crystal & space group & method & remark & result \\
\hline
AuSnSb & F-43m & DFT (PBEsol) & - & elastic constant C44 9.41 GPa; Poisson's ratio (Hill average) 0.411; longitudinal speed of sound in a polycrystal 3.216 km/s; transverse speed of sound in a polycrystal 1.252 km/s; elastic Debye temperature 143.8 K \\
SnCuRhMg & F-43m & HSE03 & - & elastic constant C44 74.72 GPa; Poisson's ratio (Hill average) 0.357 \\
Al2ScLa & P4/mmm & PET-OMat-S (machine-learned potential) & - & elastic constant C44 61.34 GPa; Poisson's ratio (Hill average) 0.282 \\
SbCrF6 & R-3 & PET-OMat-S (machine-learned potential) & doubtful: it relaxed to a cell whose proportions differ from the given one's by over 8% & elastic constant C44 24.14 GPa; Poisson's ratio (Hill average) 0.037; longitudinal speed of sound in a polycrystal 3.321 km/s; transverse speed of sound in a polycrystal 2.303 km/s; elastic Debye temperature 290.6 K \\
ZnNiLu2 & Fm-3m & DFT (PBEsol) & - & elastic constant C44 45.20 GPa; Drude plasma energy (mean over directions) 4.496 eV; resistivity times mean free path, ρλ (mean over directions) 13.64 10⁻¹⁶ Ω m²; Poisson's ratio (Hill average) 0.298; longitudinal speed of sound in a polycrystal 3.715 km/s; transverse speed of sound in a polycrystal 1.993 km/s \\
Zr5CN4 & P-6m2 & MACE-MPA-0 (machine-learned potential) & - & elastic constant C44 30.95 GPa; Poisson's ratio (Hill average) 0.343 \\
CdAuAs & P3m1 & DFT (PBEsol) & - & elastic constant C44 12.55 GPa \\
PtNbGe & P63mc & PET-OMAD-S (machine-learned potential) & - & elastic constant C44 70.80 GPa; Poisson's ratio (Hill average) 0.360; longitudinal speed of sound in a polycrystal 4.632 km/s; transverse speed of sound in a polycrystal 2.168 km/s; elastic Debye temperature 288.1 K \\